Simulation summary

With PET-OMAD-S (machine-learned potential), we obtain for Si5Ge3SnC in Cm an incompressibility of 85 GPa.
With GGA-PBEsol, we obtain for Sr2Pd in I4/mcm an incompressibility of 30 GPa.
With GGA-PBEsol, we obtain for Co2Ru5 in R-3m an incompressibility of 299 GPa.
With r²SCAN, we obtain for Ir4Mn in I4/m (remark: not the ground state) an incompressibility of 297 GPa.
With GGA-PBEsol, we obtain for Zr2Hf3CN4 in I4/mmm an incompressibility of 271 GPa.
With GGA-PBEsol, we obtain for Pb3STe2 in C2/m an incompressibility of 49 GPa.
Calculations on CuAg6 in Immm with GGA-PBEsol yield an incompressibility of 124 GPa.
With PET-OMat-S (machine-learned potential), we obtain for Ti3Zr3N in P1 an incompressibility of 107 GPa.
Calculations on IrLi2Si3 in P6_3/mmc with MACE-MPA-0 (machine-learned potential) yield an incompressibility of 90 GPa.
With GGA-PBEsol, we obtain for In5Pt in P2_1/m an incompressibility of 62 GPa.
With EAM (force field), we obtain for AlAgCo2 in P-6m2 an incompressibility of 127 GPa.
With PET-OMat-S (machine-learned potential), we obtain for Co4Ni5Pt in Amm2 an incompressibility of 192 GPa.
Calculations on Sn2Mn3 in R-3m with MACE-MPA-0 (machine-learned potential) (remark: not the ground state) yield an incompressibility of 50 GPa.
With PET-MAD-S 1.6 (machine-learned potential), we obtain for Ta4WMo in P4/mmm an incompressibility of 165 GPa.
Calculations on Au4Mn3 in I4/mmm with GGA-PBEsol (remark: not the ground state) yield an incompressibility of 130 GPa.
With r²SCAN, we obtain for ordered Ba0.25Sr0.75Si2 in P-3m1 an incompressibility of 60 GPa.
With GGA-PBEsol, we obtain for CuBaSbTe3 in P2_1/m an incompressibility of 34 GPa.
With GGA-PBEsol, we obtain for OsRbCsO4 in I-4 an incompressibility of 15 GPa.
Calculations on Sn3PtRh2La3 in P-62m with GGA-PBEsol yield an incompressibility of 107 GPa.
With PET-OMat-S (machine-learned potential), we obtain for Cu2Pd2Ba3 in C2/m an incompressibility of 32 GPa.
With GGA-PBEsol, we obtain for Ir3HfSc2 in P4/mmm an incompressibility of 184 GPa.
With MACE-MPA-0 (machine-learned potential), we obtain for BaSrAg8Zn2 in P-6m2 an incompressibility of 50 GPa.
Calculations on Ta2Nb3V2C7 in R3m with GGA-PBEsol yield an incompressibility of 324 GPa.
Calculations on GaGeSe in C2/m with PET-OMat-S+D3(BJ) (machine-learned potential) yield an incompressibility of 37 GPa.